Computed values

With WC, we obtain for Pd9In2Sn (P-3m1) a formation enthalpy of -0.5 eV per atom. With DFT-PBE, we obtain for WReS<sub>4</sub> (P-6m2) (remark: doubtful: it includes the strain energy of another functional's geometry) a formation enthalpy of -0.6 eV per atom. Calculations on TiNiSi (P-62m) with SevenNet-0 (machine-learned potential) yield a formation enthalpy of -0.8 eV per atom. Calculations on gold dioxide (AuO<sub>2</sub>) (Cmcm) with DFT-PBEsol (remark: doubtful: it includes the strain energy of another functional's geometry) yield a formation enthalpy of 0.2 eV per atom. With PET-OMat-S (machine-learned potential), we obtain for dicobalt germanide (Co<sub>2</sub>Ge) (Pnma) a formation enthalpy of -0.2 eV per atom. Calculations on TaAl<sub>5</sub> (P6<sub>3</sub>22) with DFT-PBE yield a formation enthalpy of -0.2 eV per atom. Calculations on Mg<sub>3</sub>Se<sub>2</sub>S (Imm2) with DFT (LDA) yield a formation enthalpy of -1.3 eV per atom. With DFT (LDA), we obtain for Sr<sub>2</sub>ScNbO<sub>6</sub> (Amm2) a formation enthalpy of -3.5 eV per atom. With DFT (LDA), we obtain for Mg5Se4Te (I-4m2) a formation enthalpy of -1.2 eV per atom. Calculations on NaInPCl (P-6m2) with revPBE (remark: doubtful: it includes the strain energy of another functional's geometry) yield a formation enthalpy of -0.3 eV per atom. Calculations on CaZrSi<sub>2</sub> (Amm2) with DFT-PBEsol yield a formation enthalpy of -0.6 eV per atom. With r2SCAN+rVV10, we obtain for SnTiSe3Te (P21/m) (remark: doubtful: it includes the strain energy of another functional's geometry) a formation enthalpy of -0.7 eV per atom. Calculations on InScZnO4 (R3m) with MACE-MPA-0+D3(BJ) (machine-learned potential) yield a formation enthalpy of -2.4 eV per atom. Calculations on NaAlSi (P4/nmm) with rev-vdW-DF2 yield a formation enthalpy of -0.1 eV per atom. Calculations on GaSbTe<sub>3</sub> (R3m) with PBE+D3(BJ) yield a formation enthalpy of -0.1 eV per atom. Calculations on TaV (Cmmm) with MACE-MPA-0 (machine-learned potential) yield a formation enthalpy of 0.1 eV per atom.